DFT-PBE run on lutetium iodide (LuI2) in Fm-3m finished: density of electronic states g(E) within roughly 0.2 eV on either side of the Fermi level = 0.796 states/eV per atom, mean Fermi velocity ⟨v_F⟩ = 4.229 10⁵ m/s
LAK run on W-Mo-Ag-Al compound WMoAgAl5 in P4/mmm, +3.6% biaxial (100) strain at constant perpendicular cell length finished: density of electronic states g(E) within roughly 0.2 eV on either side of the Fermi level = 0.126 states/eV per atom
WC run on L12 Ni3Pt in Pm-3m finished: density of electronic states g(E) within roughly 0.2 eV on either side of the Fermi level = 1.625 states/eV per atom, degree of spin polarisation around E_F = -62.58 %, largest atomic spin magnetic moment = 0.680 μB
DFT-r2SCAN run on 211 MAX phase Ti2AlC, at 3 GPa finished: density of electronic states g(E) within roughly 0.2 eV on either side of the Fermi level = 0.321 states/eV per atom
DFT-PBE run on manganese bismuth telluride (MnBiTe3) in C2/m (remark: doubtful) finished: density of electronic states g(E) within roughly 0.2 eV on either side of the Fermi level = 0.230 states/eV per atom
DFT-PBEsol run on Li6CSe in P-6m2 finished: density of electronic states g(E) within roughly 0.2 eV on either side of the Fermi level = 0.104 states/eV per atom
DFT-PBE run on Ti2CN in R-3m, lattice fixed to that of Zr2CN finished: density of electronic states g(E) within roughly 0.2 eV on either side of the Fermi level = 0.475 states/eV per atom, mean Fermi velocity ⟨v_F⟩ = 4.405 10⁵ m/s
DFT (LDA) run on Ag-Au-Cu-Sn compound AgAuCuSn in P3m1, ε_biax = -3% in the (0001) plane finished: density of electronic states g(E) within roughly 0.2 eV on either side of the Fermi level = 0.406 states/eV per atom, mean Fermi velocity ⟨v_F⟩ = 9.089 10⁵ m/s
vdW-DF-cx run on Ni-Rh-Co compound NiRhCo2 in P3m1, lattice fixed to that of RuRhCo2 finished: density of electronic states g(E) within roughly 0.2 eV on either side of the Fermi level = 1.169 states/eV per atom, mean Fermi velocity ⟨v_F⟩ = 2.753 10⁵ m/s, degree of spin polarisation around E_F = -41.80 %, largest atomic spin magnetic moment = 1.733 μB
DFT (LDA) run on niobium selenide (Nb2Se5) in I4/mmm finished: density of electronic states g(E) within roughly 0.2 eV on either side of the Fermi level = 0.530 states/eV per atom
DFT-PBEsol run on tungsten molybdenum silicide (WMoSi4) in C2/m, ε_biax = -1% in the (001) plane finished: density of electronic states g(E) within roughly 0.2 eV on either side of the Fermi level = 0.085 states/eV per atom, strain energy E_s = 4.770 meV atom⁻¹, half-trace of the in-plane stress tensor (compression negative) = -5.546 GPa
DFT-PBE run on SiTeI2 in C2/m (remark: doubtful) finished: density of electronic states g(E) within roughly 0.2 eV on either side of the Fermi level = 0.302 states/eV per atom